First-principles data

We ran rev-vdW-DF2 on the transition state of sulfur in-diffusion at the (111) surface of rhodium (1.8 S atoms per nm², between the lowest-energy site up to 2.15 Å below the surface and the lowest-energy site 2.15–4.3 Å below it) (remark: rough, as the saddle is mainly a motion of other atoms; the saddle leads to a state with a displaced host atom) and found that its frozen-host vibration frequency of the sulfur atom for the softer of its two modes transverse to the path is 312 cm⁻¹ and its frequency ν of the stiffer of the two S vibrations perpendicular to the diffusion path, host held fixed is 410 cm⁻¹.